Simulation summary

thermal (non-plasma) ALD of MoSi₂ on the Mo/Si-terminated tetragonal MoSi₂(110) surface, Mo(C₆H₆)₂ first, then SiH₃Cl, doses: 10 Pa for 2 s then 100 Pa for 10 s, with 5 s purges
functional: a mean-field microkinetic model on rev-vdW-DF2 (worse than guessing on published processes)
remark: this model missed its lab check; the model has no sink for the precursor's carbon, so any that stays limits growth; no growth of MoSi2, with solid SiC favoured; that may be false, as this functional puts deposition too far uphill
net per-cycle Mo growth at 200 °C: 0.00 atoms/nm²
net per-cycle Si growth at 200 °C: 0.00 atoms/nm²
net per-cycle Mo growth at 300 °C: 0.00 atoms/nm²
net per-cycle Si growth at 300 °C: 0.00 atoms/nm²
net per-cycle Mo growth at 400 °C: 0.00 atoms/nm²
net per-cycle Si growth at 400 °C: 0.00 atoms/nm²